Simulation summary

We ran r²SCAN on N on the B site ($\mathrm{N_{B}}$) in cubic BN (global-minimum configuration found for each charge state) (remark: not checked against measurements) and found that its isotropic principal value of the elastic dipole (positive if it expands the crystal) (charge +2, Fermi level at the valence band top) is 0.7 eV.
When MoO(NH$_{3}$)(OH) on Mo/N-terminated β-Mo$_{2}$N(001) is calculated with rev-vdW-DF2, the shortest bond from adsorbate Mo to surface Mo is 2.62 Å, the shortest bond from adsorbate O to surface Mo is 2.01 Å, the Mo-N bond length within the adsorbate is 2.28 Å, the N-H bond length within the adsorbate is 1.02 Å, the longest Mo-O bond length within the adsorbate is 2.07 Å and the O-H bond length within the adsorbate is 0.97 Å.
When a Ga atom (bonded to 5 O; 2.98 Å from the defect) at an O vacancy holding two H (charge 0; as two H on metals; the missing O was bonded to 3 In; nearest metals In at 2.0 Å, In at 2.2 Å, In at 2.3 Å, Ga at 3.0 Å and Zn at 3.1 Å) in amorphous InGaZnO_x (In/Ga/Zn molar ratio 4/2/3) is calculated with r²SCAN (remark: such values missed their lab check; a learned potential made the glass), the quadrupole coupling C_Q of ⁷¹Ga is 14.1 MHz and the field-gradient asymmetry η is 0.35.
We ran PBEsol on r2SCAN geometries on Cu migration by the vacancy mechanism in IrO2 (P42/mnm) (on Ir's site, paired with a vacancy of Ir) (remark: not checked against measurements; a structure wasn't relaxed in its final electronic state; activation energies built on it missed their lab check) and found that its migration barrier (along [001]) is 4.53 eV, its upper bound on the migration barrier (in all three dimensions) is 4.64 eV and its top of the highest hop in which the guest moves (above the lowest guest-vacancy pair) is 1.99 eV.
We ran RPBE//rev-vdW-DF2 on the surface reaction CH$_{3}$C_ads → CH$_{3}$_ads + C$_{ads}$ at the Al-terminated (100) surface of RuAl (remark: not checked against measurements) and found that its reaction energy (each species adsorbed separately) is -0.30 eV.
When a Ga substitutional on Y ($\mathrm{Ga_{Y}}$) in Al$_{3}$N$_{4}$Y (Cm) (ordered phase of the alloy) is calculated with DD-RSH-CAM, the transition level above valence band (+1/0) is 0.75 eV and the transition level below conduction band (+1/0) is 3.52 eV.
We ran r²SCAN on an O atom (bonded to 2 In and 1 Zn; 3.37 Å from the defect) at interstitial H (charge -1; as a hydroxyl; nearest metals Zn at 2.3 Å, In at 2.5 Å, Zn at 2.5 Å, In at 2.6 Å and Ga at 2.7 Å) in amorphous InGaZnO_x (In/Ga/Zn molar ratio 2/1/2) (remark: such values missed their lab check; a learned potential made the glass; it may ionize in a larger cell; metals trap two of the electrons, and in HSE06 such forms are almost never as stable as charge +1; includes a lasting rearrangement of the glass) and found that its quadrupole coupling C_Q of ¹⁷O is -2.04 MHz and its field-gradient asymmetry η is 0.88.
We ran LDA on lithium- and aluminum-codoped wurtzite ZnO, with 8.33% and 8.33% of cation sites occupied, respectively (cell and ions relaxed to zero stress, single Zn$_{40}$Li$_{4}$Al$_{4}$O$_{48}$ SQS cell) (remark: not checked against measurements) and found that its electromechanical coupling kt² is 8.1 %.